First-principles data

transition-state theory on ωB97M-V//r2SCAN+rVV10 gives the reaction O-H* + Ru(tmm)(CO)3 → O-Ru(CO)3(tmm·H)* (Ru(tmm)(CO)3 = tricarbonyl(trimethylenemethane)ruthenium) at a full inhibitor layer of butyltrihydroxysilane (bound by Si(nBu)(OH)3 + H* → SiC4H11O2* + H2O; 2.8 per nm²), less one molecule per cell, on amorphous SiO2 with 4.1 OH per nm² (1.45 nm² cell, gas at 10 Pa) (remark: not checked against measurements; one patch of a glass that a learned potential made; the slab has a lower form; with estimated vibrations) an activation energy of the reaction from the adsorbed state, from the local Arrhenius slope at 250 °C of 0.87 eV, a decadic logarithm of the rate coefficient in s⁻¹ for reaction out of the adsorbed state at 250 °C of 3.5, a log k_b (base 10, backward reaction, s⁻¹) at 250 °C of 3.2 and a log10 of the site-normalized forward reaction rate in s⁻¹ at 250 °C, treating the reaction as irreversible of -4.1.
ωB97M-V//ωB97X-D3(BJ) predicts that gaseous MoO2(NEtMe) (name: (ethylmethylamido)dioxomolybdenum) (remark: not checked against measurements) has a first vertical ionization energy of 8.35 eV, an adiabatic IP of 8.03 eV, a vertical first electron affinity of 1.48 eV, an adiabatic electron affinity of 1.64 eV and a vertical detachment energy of the anion of 1.69 eV.
ωB97M-V without VV10//ωB97X-D3(BJ) predicts that gaseous BMeCl2 (name: dichloro(methyl)borane) (remark: not checked against measurements) has an orientationally averaged static electronic polarizability of 8.20 Å3.
r2SCAN on r2SCAN+rVV10 geometries predicts that beryllium substituted on the hafnium site at the 180° domain wall on (010) in ferroelectric Pca2_1 Hf0.5Zr0.5O2 (with the tetragonal pattern reversed and the polar layers in register, which is locally Pbca, cations ordered in planes that alternate along c, charge -2, defect at (0, 0, 0) of the non-polar parent's cell, one defect per 53 Å² of wall, wall moving with oxygen crossing the cation plane) (remark: not checked against measurements; uncorrected for its images' field, which can attract the wall) has an E_b (wall step through the defect, easier direction) of 0.893 eV, an energy barrier for the DW to step through the point defect, hard direction of motion of 0.924 eV, an E_a for domain-wall motion past the defect (overall, easy direction) of 0.914 eV and an overall energy barrier for the domain wall to pass the defect, harder direction of 0.924 eV.
HISS predicts that interstitial H near the interface of amorphous Al2O3 on amorphous SiO2 (0.3 Å into the amorphous SiO2 from interface 2, bonded to 1 O at charge +1, bonded to 1 Al at charge -1) (remark: one site in one model; shallow levels aren't counted; its depth differs with its charge) has a q(E_F = E_VBM), a-Al2O3 of 1 e and a charge state of lowest formation energy at the conduction band minimum of amorphous Al2O3 of -1 e.
r2SCAN+rVV10 gives single Sr atom on freestanding 1H-phase MoS2 monolayer with two S vacancies on opposite faces at nearest sites (at the transition state for passing through) a deformation energy, E_def, of the 2D sheet of 5.40 eV.
HSE06-D3(BJ)//r2SCAN+rVV10 gives the reaction Si4H10(g) → Si2H5* + Si2H5* (dissociative adsorption) at the two atoms of one dimer (bare Si and bare Si) on otherwise Cl-passivated Si(001)-2×1 surface (2.36 nm² cell) (remark: r2SCAN+rVV10 missed its lab check on barriers; a lower path may exist) an energy barrier measured from the adsorbed state of 0.77 eV, a TS energy vs. separated reactants of -0.39 eV, a barrier for the reverse reaction of 2.59 eV and an effective energy barrier (largest climb from any state to any later state on the path) of 0.77 eV.
PBEsol on HSE06 geometries gives Al substituting for Zr in baddeleyite (ZrO2) (charge +1, spin 1, about C1 symmetry, nucleus: O with 3 Zr at 2.05 to 2.17 Å, 4.71 Å from the atom with the most spin) (remark: a lower, rearranged state exists) a ¹⁷O A_iso of -3.40 MHz, an anisotropic ¹⁷O hyperfine coupling constant b (A∥ = a + 2b) of -6.80 MHz, a ¹⁷O quadrupolar coupling constant C_Q of -0.96 MHz and a spin density integrated over the atom's Voronoi cell of 0.090 electrons.
harmonic transition-state theory on RPBE//rev-vdW-DF2 gives the reaction Ru(CH3)(CO)* → Ru(CO)* + CH3* on Ru(0001) a log10 k_fwd (s⁻¹) at 200 °C of 5.5, a log10 k_fwd (s⁻¹) at 300 °C of 6.7, a log10 k_fwd (s⁻¹) at 400 °C of 7.6 and a log10 k_b (s⁻¹ per site, unit coverages) at 300 °C of 9.7.
rev-vdW-DF2//r2SCAN+rVV10 predicts that the reaction SiH3CH3(g) → SiH2CH3* + H* (dissociative adsorption) at two neighbouring top atoms (bare C and bare C) on otherwise H-covered 4H-SiC(000-1) (0.98 nm² cell) (remark: r2SCAN+rVV10 missed its lab check on barriers; a spin crossing wasn't calculated; its electronic state is in doubt) has an energy barrier measured from the adsorbed state of 0.11 eV, a TS energy vs. separated reactants of -0.22 eV, a barrier for the reverse reaction of 4.12 eV and an effective energy barrier (largest climb from any state to any later state on the path) of 0.11 eV.
ωB97M-V//ωB97X-D3(BJ) predicts that the pre-reactive complex in the gas-phase reaction of MoOCl4 with SiF(OH)(OSiH3)2 to form MoO(OSiF(OSiH3)2)Cl3 and HCl (singlet; second reactant: a molecular model of a silanol beside a fluoride; surface modeled: silica) (remark: not checked against measurements) has a ΔH(298 K) relative to separated reactants of -66.6 kJ mol⁻¹.
LAK + Boltzmann transport with a constant relaxation time gives CsCu4S3 (P4/mmm) (r2SCAN structure) (remark: the same calculation in r2SCAN missed its lab check on Hall coefficients for a constant mean free path; so anisotropic that a polycrystal's value can lie far from the mean) a weak-field ordinary Hall coefficient at 295 K with the magnetic field along the a axis of 5.35 ×10⁻¹⁰ m³/C, an initial slope dρ_H/dB of the ordinary Hall resistivity at 295 K for B ∥ c (negative if electron-like) of 6.51 ×10⁻¹⁰ m³/C and an ordinary ⟨R_H⟩ (295 K, B → 0, orientation average) of 5.74 ×10⁻¹⁰ m³/C.
harmonic transition-state theory on rev-vdW-DF2 gives *SiHCl3 → *SiHCl2 + *Cl over Cu(111) (remark: this method missed its lab check on barriers) a log10 k_fwd (s⁻¹) at 200 °C of 5.2, a log10 k_fwd (s⁻¹) at 300 °C of 6.5, a log10 k_fwd (s⁻¹) at 400 °C of 7.5, a log10 k_b (s⁻¹ per site, unit coverages) at 300 °C of 1.6 and a log10 of the reactive sticking coefficient at 300 °C of -6.5.
r2SCAN meta-GGA predicts that a single H atom inserted into amorphous Ti60Ni40 (in one cell, at the most stable site, with nearby atoms Ti 1.88, Ti 1.90, Ti 1.92, Ti 1.93 Å away) (remark: a learned potential made the glass) has a QTAIM charge on H of -0.83 e, an approx. partial volume V_H of 2.2 Å3, a change in the cell's magnetic moment on adding H of 0.15 μB and a greatest distance moved by a host atom (one of the titanium atoms) of 0.08 Å.
HSE06 on r2SCAN geometries predicts that an O atom (bonded to 4 Zn; 3.14 Å from the defect) at interstitial H (charge -1; as H on metal; nearest metals Zn at 1.6 Å, Zn at 1.8 Å, In at 2.2 Å, Zn at 2.6 Å and Zn at 3.4 Å) in amorphous In-Zn oxide (In:Zn = 1:3) (remark: such values missed their lab check; a learned potential made the glass; usually not the lowest form at this charge; includes a lasting rearrangement of the glass) has a ¹⁷O quadrupolar coupling constant C_Q of -2.33 MHz.
HSE06 + Boltzmann transport with a constant relaxation time predicts that ZrAs2 (Pnma) (r2SCAN structure, axes b < a < c) (remark: the same calculation in r2SCAN missed its lab check on Hall coefficients for a constant mean free path; the mean Hall coefficient's sign depends on the scattering that is assumed; so anisotropic that a polycrystal's value can lie far from the mean) has a weak-field ordinary Hall coefficient at 295 K with the magnetic field along the a axis of 69.0 ×10⁻¹⁰ m³/C, a low-field Hall coefficient R_0 for H ∥ b at T = 295 K of -25.2 ×10⁻¹⁰ m³/C, an initial slope dρ_H/dB of the ordinary Hall resistivity at 295 K for B ∥ c (negative if electron-like) of 26.8 ×10⁻¹⁰ m³/C and an ordinary ⟨R_H⟩ (295 K, B → 0, orientation average) of 23.5 ×10⁻¹⁰ m³/C.
rev-vdW-DF2 gives CH2CCCHCH2CHC/Ir(111) (remark: this method missed its lab check) a ΔE_form (ref. CH4(g) and H2(g)) of 6.01 eV.
CCSD(T)//ωB97X-D3(BJ) gives gas-phase negative ion formation via e⁻ + PH3 → PH2⁻ + H (remark: not checked against measurements) a thermochemical reaction threshold ΔE(0 K) of 2.25 eV.
ωB97X-D3(BJ) gives gaseous BiF5⁻ (doublet, anion of: bismuth pentafluoride) an energy of zero-point vibrations of 0.197 eV, a lowest normal-mode frequency (harmonic) of 56 cm^-1 and a highest harmonic frequency of 505 cm^-1.
RPBE//rev-vdW-DF2 predicts that the dissociation of AlH2(hfac)* into AlH2* and hfac* on Rh(111) (hfac: hexafluoroacetylacetonate) (remark: only an estimate, as no saddle converged) has a transition-state energy relative to the adsorbed reactant of 1.14 eV and an E_a,app (from the gas-phase reactant) of 0.36 eV.
r2SCAN + SOC + Boltzmann transport with a constant relaxation time predicts that rock-salt LaS (Fm-3m) (r2SCAN structure) (remark: the same calculation in r2SCAN missed its lab check on Hall coefficients for a constant mean free path; without dispersion, so weakly bound layers or chains may lie too far apart) has a low-field ordinary Hall constant at 295 K (positive if hole-like) of -2.83 ×10⁻¹⁰ m³/C.
rev-vdW-DF2 predicts that the reaction CoO(Cp)* → CoO* + (Cp)* on Co(0001) (remark: this method missed its lab check; the saddle has no imaginary mode on a rigid slab; the barrier may be far too high, as the path may not begin at the reactant's lowest pose) has a transition-state energy relative to the adsorbed reactant of 0.78 eV.
harmonic transition-state theory on optB88-vdW//rev-vdW-DF2 gives the reaction SiH2SiH2* → 2 SiH2* on Si-terminated C49-TiSi2(021) (axes a < c < b) (remark: the same calculation in rev-vdW-DF2 missed its lab check on barriers; the saddle has no imaginary mode on a rigid slab; an earlier saddle may be higher) a log10 k_fwd (s⁻¹) at 200 °C of 4.8, a log10 k_fwd (s⁻¹) at 300 °C of 6.2, a log10 k_fwd (s⁻¹) at 400 °C of 7.3 and a log10 k_b (s⁻¹ per site, unit coverages) at 300 °C of 10.7.
rev-vdW-DF2 predicts that the band of the bend of NH bonded to two Si (the highest in wavenumber of 3 such; one mode per cell) at the reacting site after the step Mo(CO)6 → Mo(CO)5* + CO on β-Si3N4(0001) with 6.0 NH2 and 6.0 NH per nm² (1.5 nm² cell) (remark: such values missed their lab check in r2SCAN+rVV10; the product may have lower forms) has a harmonic frequency ω of 1160 cm^-1.
r2SCAN ΔSCF predicts that an O atom (neighbours Zn at 1.94 Å (which has 4 O), Zn at 2.01 Å (5 O), Zn at 2.04 Å (4 O), In at 2.05 Å (4 O)) in amorphous indium gallium zinc oxide with an atomic ratio of In:Ga:Zn = 5:1:6 (defect-free, quenched sample 4) (remark: not checked against measurements; a learned potential made the glass) has an oxygen 1s core-level binding energy minus its mean value in the film without defects of 0.27 eV.
HSE06 hybrid DFT predicts that an O vacancy in an O-enriched stack of amorphous HfO2 between W(110) electrodes, 6.2 extra O per nm² (9.6 Å from the electrode's outer plane at interface 1, in the amorphous HfO2, at a site bonded to 3 Hf, 8.8×10¹³ per cm²) (remark: one site in one model; only metastable here) has an equilibrium defect charge state at the electrode's Fermi level of 0.00 e, a defect-induced gain in Bader electrons of the electrode of -0.01 and a minimum Hf-Hf distance across the vacant site of 3.44 Å.
r2SCAN + a Boltzmann size-effect model predicts that CrB-type YSi (Cmcm) ((100) top surface, current along [001], single crystal with fully diffuse surfaces) (remark: not checked against measurements; its bulk resistivity comes from a calculation that missed its lab check) has a resistivity at 295 K for a film thickness of 5 nm of 14.8 μΩ-cm, a resistivity at 295 K for a film thickness of 10 nm of 13.2 μΩ-cm and a resistivity at 295 K for a film thickness of 20 nm of 12.4 μΩ-cm.
transition-state theory with Eckart tunneling on r2SCAN-D4//ωB97X-D3(BJ) predicts that the gas-phase reaction HfCpCl3 + cyclo[OSiH2OSiH2OSiH2] → Hf(OSiH2OSiH2OSiH2(cyclo[CHCHCHCHCH]))Cl3 (second reactant: a molecular model of a siloxane ring of three Si; surface modeled: silica) (remark: not checked against measurements) has a log₁₀ of the second-order rate constant (cm³ molecule⁻¹ s⁻¹) in the infinite-pressure limit at 100 °C of -40.7, a log₁₀ of the second-order rate constant (cm³ molecule⁻¹ s⁻¹) in the infinite-pressure limit at 200 °C of -35.5, a log₁₀ of the second-order rate constant (cm³ molecule⁻¹ s⁻¹) in the infinite-pressure limit at 300 °C of -32.1 and a log₁₀ of the second-order rate constant (cm³ molecule⁻¹ s⁻¹) in the infinite-pressure limit at 400 °C of -29.6.
r2SCAN+rVV10 gives wurtzite AlN co-doped with Be (16.7% of cation sites) and Ge (16.7% of cation sites) (stress-free, one quasi-random Al32Be8Ge8N48 cell) an ε_11^S (static, ⊥ c) of 8.73 and a low-frequency dielectric constant for E ∥ c, clamped cell of 10.00.
HSE06 hybrid DFT predicts that amorphous In-Ga-Sn-Zn oxide (In:Ga:Sn:Zn = 2:1:1:2) (remark: a learned potential made the glass; not checked against measurements) has a VBM projected onto In, as a share of the total of 2 %, a VBM projected onto Ga, as a share of the total of 1 %, a VBM projected onto Sn, as a share of the total of 0 %, a VBM projected onto Zn, as a share of the total of 13 % and a VBM projected onto O, as a share of the total of 84 %.
B2GP-PLYP-D3(BJ)//ωB97X-D3(BJ) gives gaseous Fe(CO)3(PH3)⁺ (doublet, cation of: tricarbonyl(phosphine)iron) (remark: a ground state's spin is unsure) an electronic energy of the quartet relative to the doublet of 0.33 eV.
r2SCAN meta-GGA predicts that an O atom (bonded to 1 Ga and 2 Zn; 3.65 Å from the defect) at interstitial H (charge -1; as H on metal; nearest metals Zn at 1.6 Å, Zn at 1.7 Å, In at 2.6 Å, Ga at 2.9 Å and Zn at 3.2 Å) in amorphous indium gallium zinc oxide with an atomic ratio of In:Ga:Zn = 2:1:1 (remark: such values missed their lab check; a learned potential made the glass; usually not the lowest form at this charge; includes a lasting rearrangement of the glass) has a ¹⁷O quadrupolar coupling constant C_Q of 4.73 MHz and a quadrupolar asymmetry parameter η_Q of 0.29.